GGA-PBEsol predicts that Cu2HfSc (P4/mmm, tetragonal) (+0.5% uniaxial strain along [100]) has a D(E) averaged from about 0.2 eV below to about 0.2 eV above EF of 1.120 states/eV per atom, an E_strain of 0.043 meV atom⁻¹ and a stress along the uniaxial loading direction (positive for tension) of 0.227 GPa.
rigid-ion Morse (force field) gives tetragonal BaTiO3 (P4mm) (-0.75% biaxial strain in the (001) plane) (remark: doubtful) a lowest Γ-point phonon frequency excluding acoustic modes (imaginary reported as negative) of 193.2 cm⁻¹.
mBJ gives AlGaN2O8 (C2, monoclinic) (remark: doubtful) a directionally averaged hole effective mass (harmonic mean) of 4.211 m0.
PW91 gives K2NbO6Sb (P4/mmm, tetragonal) (-2.4% biaxial strain in the (001) plane) a cell volume per atom of 12.5 Å3/atom.